DFT results

Hg3UBr6 (Pnnm, no. 58); r²SCAN+rVV10; absolute value of the spin moment μS at the U site (SOC included): 1.10 μB
perovskite LaNiO3 (R-3c, no. 167); r²SCAN+U; O 2p electron count per atom (filled states): 4.9; occupied O 2p band center relative to the Fermi level: -2.88 eV
AgSn2 (I4/mcm); r²SCAN; elastic tensor component C11: 88.0 GPa; elastic tensor component C12: 54.2 GPa; elastic tensor component C13: 53.0 GPa; elastic tensor component C33: 83.1 GPa; elastic tensor component C44: 6.3 GPa; elastic tensor component C66: 14.0 GPa
Cs2Cu2NpSe4 (C2/m, no. 12); HSE06; calculated VBM–CBM gap: 1.24 eV
Sc2Pt2Al3Si (Cm, no. 8); r²SCAN; Sc 3d electron count per atom (filled states): 1.9; occupied Sc 3d band center relative to the Fermi level: -2.33 eV; Pt 5d electron count per atom (filled states): 9.0; occupied Pt 5d band center relative to the Fermi level: -4.58 eV; Al 3p electron count per atom (filled states): 2.4; occupied Al 3p band center relative to the Fermi level: -3.67 eV
Zn7In6 (R-3m); r²SCAN; zinc 3d density of states at the Fermi energy per eV per zinc atom: 0.007; indium 5s density of states at the Fermi energy per eV per indium atom: 0.12; indium 5p density of states at the Fermi energy per eV per indium atom: 0.36
MnNiAl2 (P4/mmm); r²SCAN; free-carrier plasma frequency: 5.43 eV; rms electron group velocity at EF: 5.62 ×10⁵ m/s; ρ·λ: 10.2 ×10⁻¹⁶ Ω m²; lowest Drude plasma frequency: 4.95 eV; maximum plasma energy ħω_p: 6.27 eV; ρ0λ along the best axis: 9.65 ×10⁻¹⁶ Ω m²
NiAu2Zn2 (C2/m, no. 12); r²SCAN; DOS(EF) (with SOC): 0.37 per eV per atom